DFT results

TiNbRu₄Rh₂Al₄ (C2/m)
functional: rev-vdW-DF2
cell volume per atom: 14.1 A^3/atom